monoclinic Cs$_2$AuCuO$_2$ (No. 12) by r2SCAN => lowest zone-centre optic mode frequency (negative when imaginary) 29.68 cm-1
half-Heusler LuAuSn by MACE-MPA-0 (machine-learned potential) => lowest zone-centre optic mode frequency (negative when imaginary) 115.8 cm-1
WPCl, sheet, +2% biaxial strain in its plane by PET-OMAD-S (machine-learned potential) => lowest zone-centre optic mode frequency (negative when imaginary) 197.2 cm-1
Ba6N2PSb (P4/mmm) by PET-OMat-S (machine-learned potential) => lowest zone-centre optic mode frequency (negative when imaginary) -130.7 cm-1
cubic In$_2$O (No. 224) by AM05 => lowest zone-centre optic mode frequency (negative when imaginary) -89.98 cm-1
MoSSe, 2D sheet by LDA => lowest zone-centre optic mode frequency (negative when imaginary) 132.4 cm-1
trigonal Zn$_2$SeTe (No. 156), +3% strain along the [0001] axis, no transverse cell relaxation by PBE => lowest zone-centre optic mode frequency (negative when imaginary) 48.07 cm-1
rhombohedral ZnGeN$_2$ (No. 160), -1.6% (0001) biaxial strain by LDA => lowest zone-centre optic mode frequency (negative when imaginary) 120.5 cm-1
tetragonal YSi$_2$TaO$_8$ (No. 119), applied [001]–[110] shear of +4.5% by PBEsol => lowest zone-centre optic mode frequency (negative when imaginary) 111.5 cm-1, ε$_∞$ (isotropic average) 4.195, long-wavelength refractive index n$_∞$ averaged over polarisation directions 2.048
BaAl2TiO6 (Imm2) by SevenNet-0 (machine-learned potential) => lowest zone-centre optic mode frequency (negative when imaginary) -137.8 cm-1
rhombohedral TiNbNi$_3$Al$_3$ (No. 160) by PET-OMat-S (machine-learned potential) => lowest zone-centre optic mode frequency (negative when imaginary) 82.96 cm-1
1T-TiTe$_2$ by PBE => lowest zone-centre optic mode frequency (negative when imaginary) 97.12 cm-1